Simulation summary

Gd<sub>2</sub>CuO<sub>4</sub> [Cmce, orthorhombic] (at 300 K) was studied in r²SCAN, where its a-axis lattice thermal conductivity of a single 100 nm grain equals 3.9 W m-1 K-1, its grain-interior phonon thermal conductivity parallel to b at 100 nm grain size equals 5.5 W m-1 K-1 and its κ<sub>L</sub> along c in a single 100 nm grain equals 6.3 W m-1 K-1. CuOsCl<sub>6</sub> [C2/m, monoclinic] (at 300 K) was studied in r2SCAN+rVV10, where its a-axis lattice thermal conductivity of a single 100 nm grain equals 2.0 W m-1 K-1, its grain-interior phonon thermal conductivity parallel to b at 100 nm grain size equals 0.54 W m-1 K-1 and its κ<sub>L</sub> along c in a single 100 nm grain equals 4.7 W m-1 K-1. Sc<sub>2</sub>Se<sub>2</sub>S [C2/m, monoclinic] (at 600 K) was studied in r²SCAN, where its a-axis lattice thermal conductivity of a single 100 nm grain equals 1.8 W m-1 K-1, its grain-interior phonon thermal conductivity parallel to b at 100 nm grain size equals 1.9 W m-1 K-1 and its κ<sub>L</sub> along c in a single 100 nm grain equals 1.5 W m-1 K-1. CuFeAlO<sub>4</sub> [P4<sub>1</sub>22, tetragonal] (at 300 K) was studied in r2SCAN+U, where its a-axis lattice thermal conductivity of a single 100 nm grain equals 2.7 W m-1 K-1, its grain-interior phonon thermal conductivity parallel to b at 100 nm grain size equals 2.7 W m-1 K-1 and its κ<sub>L</sub> along c in a single 100 nm grain equals 2.8 W m-1 K-1. Within r²SCAN, CuRhO<sub>2</sub> [P6<sub>3</sub>/mmc, hexagonal] (at 300 K) is found to have an a-axis lattice thermal conductivity of a single 100 nm grain of 34 W m-1 K-1, a grain-interior phonon thermal conductivity parallel to b at 100 nm grain size of 34 W m-1 K-1 and a κ<sub>L</sub> along c in a single 100 nm grain of 36 W m-1 K-1. Within r²SCAN, CaB2C6 [Fmm2] (at 300 K) is found to have an a-axis lattice thermal conductivity of a single 100 nm grain of 60 W m-1 K-1, a grain-interior phonon thermal conductivity parallel to b at 100 nm grain size of 6.4 W m-1 K-1 and a κ<sub>L</sub> along c in a single 100 nm grain of 53 W m-1 K-1. Within r²SCAN, Ag<sub>2</sub>Nb<sub>4</sub>O<sub>11</sub> [Cc, monoclinic] (at 300 K) is found to have an a-axis lattice thermal conductivity of a single 100 nm grain of 1.2 W m-1 K-1, a grain-interior phonon thermal conductivity parallel to b at 100 nm grain size of 1.5 W m-1 K-1 and a κ<sub>L</sub> along c in a single 100 nm grain of 1.6 W m-1 K-1. CaFeGaO<sub>4</sub> [Cmcm, orthorhombic] (at 600 K) was studied in r2SCAN+U, where its a-axis lattice thermal conductivity of a single 100 nm grain equals 5.1 W m-1 K-1, its grain-interior phonon thermal conductivity parallel to b at 100 nm grain size equals 4.0 W m-1 K-1 and its κ<sub>L</sub> along c in a single 100 nm grain equals 11 W m-1 K-1.